Crystal  Case  Functional  Remark  Sn 3d5/2 binding energy (referenced to the vacuum level of the adsorbate-free surface, calibrated to one measured line) [eV]
surface-hydroxylated m-HfO2(-111) (2.3 OH_t and 2.3 OH_br per nm²)  Sn atom (in C6H18N3Sn; bonded to 3 N, and to 2 O of the surface) of the adsorbed product of the step O-H* + Sn(NMe2)4 → O-Sn(NMe2)3* + HNMe2, surface coverage 0.76 nm⁻²  HSE06 ΔSCF on r2SCAN+rVV10 geometries  its lab check passed, but had no case like this; its calibration, in a metal, may not carry over; the product may have lower forms  491.50
hydroxylated α-Al2O3 (0001) facet with bridge-bonded OH at a surface concentration of 15.3/nm²  Sn atom (bonded to 2 Cl, and to O of the surface) of intact adsorbed SnCl2, surface coverage 0.73 nm⁻²  r2SCAN ΔSCF on r2SCAN+rVV10 geometries  its lab check passed, but had no case like this; its calibration, in a metal, may not carry over  490.88